First-principles data

When strontium replacing barium (Sr_{Ba}) in LaBaSi2 (space group P21/m) (1 in every 8 substituted) is calculated with r2SCAN, the lattice constant a is 4.657 Å, the length of lattice vector b is 6.753 Å, the c-axis lattice parameter is 7.735 Å, the avg. dopant–NN distance (6 neighbors) is 3.454 Å and the ΔV_atom/V_atom is -0.850 %.